First-principles data

| formula | symmetry | system | theory | remark | total mass-weighted distortion ΔQ (-1/-2) [amu^½ Å] | peak atomic displacement for the -1/-2 charge-state pair [angstrom] |
|---|---|---|---|---|---|---|
| β-Si3N4 | P63/m | P on Si's site, net spin 0 μB at charge -1 and 1 μB at charge -2 | HSE06 | it has rearranged away from the named sites; one charge is never the lowest (negative U) | 2.81 | 0.42 |